DFT results

1. ordered AgZnAl<sub>0.75</sub>Ga<sub>0.25</sub>Te<sub>3</sub> in P1: HSE volume 30 Å³/atom
2. Mg-La-Y compound MgLa<sub>2</sub>Y in I-4m2, (100) surface plane, slab thickness = 12.3 Å: GGA-PBEsol surface energy 0.9 J/m2
3. Cs2VF4 in I4/mmm, (001) surface, 21.9 Å film: r²SCAN (remark: not the ground state) ionization energy 0.9 eV
4. palladium copper antimonide (Pd<sub>5</sub>Cu<sub>2</sub>Sb) in I4/mmm: r2SCAN+SOC (remark: doubtful: it includes the strain energy of another functional's geometry) energy of formation -0.3 eV/atom